{"compound": "rubidium lithium hydride RbLi₂H₃", "space_group": "Immm, orthorhombic", "method": "DFT (PBEsol)", "compression modulus [GPa]": 25}
{"compound": "Ga₃Al₃As₄Sb₂", "space_group": "Cm, monoclinic", "method": "PET-OMat-S (machine-learned potential)", "compression modulus [GPa]": 55}
{"compound": "Mn₂FeIn intermetallic", "space_group": "F-43m, cubic", "method": "HSE12", "remark": "not the ground state; doubtful", "compression modulus [GPa]": 77}
{"compound": "ScRhPtIn", "space_group": "I-4m2", "method": "DFT (PBEsol)", "compression modulus [GPa]": 168}
{"compound": "LaIrGe₂Sn", "space_group": "I4mm, tetragonal", "method": "DFT (PBEsol)", "compression modulus [GPa]": 107}
{"compound": "In₆P₂AsSb₃", "space_group": "P3m1, trigonal", "method": "DFT-LDA", "compression modulus [GPa]": 54}
{"compound": "zirconium titanium tungsten silicide ZrTiWSi₆", "space_group": "P2, monoclinic", "method": "PET-OMAD-S (machine-learned potential)", "compression modulus [GPa]": 156}
{"compound": "HgMg₃TeSe₃", "space_group": "Amm2, orthorhombic", "method": "DFT-LDA", "compression modulus [GPa]": 48}
{"compound": "La2PtCuP2", "space_group": "P-6m2", "method": "DFT (PBEsol)", "compression modulus [GPa]": 114}
{"compound": "Fe₆Ni₃SiGe₂", "space_group": "Imm2, orthorhombic", "method": "DFT (PBEsol)", "compression modulus [GPa]": 204}
{"compound": "titanium niobium nitride Ti₃NbN₂", "space_group": "Imm2, orthorhombic", "method": "DFT (PBEsol)", "compression modulus [GPa]": 204}
{"compound": "lithium copper telluride LiCuTe", "space_group": "F-43m, cubic", "method": "DFT (PBEsol)", "compression modulus [GPa]": 54}
{"compound": "beryllium cadmium selenide BeCd₂Se₃", "space_group": "P3m1, trigonal", "method": "DFT (PBEsol)", "compression modulus [GPa]": 56}
{"compound": "CsGeSbI₆", "space_group": "P312, trigonal", "method": "DFT (PBEsol)", "compression modulus [GPa]": 10}
{"compound": "MgIrAgAl intermetallic", "space_group": "F-43m, cubic", "method": "DFT (PBEsol)", "compression modulus [GPa]": 143}
{"compound": "V4GaSnC2", "space_group": "P-6m2", "method": "PET-OMat-S (machine-learned potential)", "compression modulus [GPa]": 153}
{"compound": "hafnium niobium silicide HfNb₂Si₆", "space_group": "C222, orthorhombic", "method": "DFT (PBEsol)", "compression modulus [GPa]": 174}
{"compound": "MgV2Se4", "space_group": "C2/m", "method": "DFT (PBEsol)", "compression modulus [GPa]": 75}
{"compound": "La3Fe2Au2", "space_group": "C2/m", "method": "PET-OMat-S (machine-learned potential)", "compression modulus [GPa]": 66}
{"compound": "BaSrMg₄Cu₄ intermetallic", "space_group": "Cmmm, orthorhombic", "method": "PET-OMat-S (machine-learned potential)", "compression modulus [GPa]": 38}
{"compound": "tin titanium telluride SnTi₂Te₆", "space_group": "P-31m, trigonal", "method": "rVV10", "compression modulus [GPa]": 32}
{"compound": "Cu₂Al₂Te₃Se", "space_group": "C2, monoclinic", "method": "PET-MAD-S 1.6 (machine-learned potential)", "compression modulus [GPa]": 55}
{"compound": "barium scandium arsenide BaSc₂As₂", "space_group": "I4/mmm, tetragonal", "method": "DFT (PBEsol)", "compression modulus [GPa]": 45}
{"compound": "silver copper aluminum sulfide AgCuAl₂S₄", "space_group": "I-42m, tetragonal", "method": "PET-OMat-S+D3(BJ) (machine-learned potential)", "compression modulus [GPa]": 83}
{"compound": "InGa4As4Sb", "space_group": "Imm2", "method": "DFT (PBEsol)", "compression modulus [GPa]": 62}
{"compound": "Rb3KH4", "space_group": "Cmmm", "method": "DFT-LDA", "compression modulus [GPa]": 19}
{"compound": "YCa₂SbO₆", "space_group": "R3, rhombohedral", "method": "SevenNet-0 (machine-learned potential)", "compression modulus [GPa]": 128}
{"compound": "LaScSi", "space_group": "I4/mmm", "method": "DFT (PBEsol)", "compression modulus [GPa]": 64}
{"compound": "BaGeP₂", "space_group": "I-42d, tetragonal", "method": "DFT (PBEsol)", "compression modulus [GPa]": 51}
{"compound": "Mg₂In₂BrCl₅", "space_group": "I4/mmm, tetragonal", "method": "DFT (PBEsol)", "compression modulus [GPa]": 36}
{"compound": "Sn₃TaSe₆Te₂", "space_group": "P2/m, monoclinic", "method": "rVV10", "compression modulus [GPa]": 32}
{"compound": "CaRuPdIn intermetallic", "space_group": "F-43m, cubic", "method": "hybrid DFT (HSE06)", "compression modulus [GPa]": 108}